[r2SCAN+D3(BJ)-ATM] cubic ZrAuGa (F-43m, no. 216): volume = 20.3 Å³/atom
[DFT-HSE06] Cd3HgSeTe3 (Cm): volume = 33.7 Å³/atom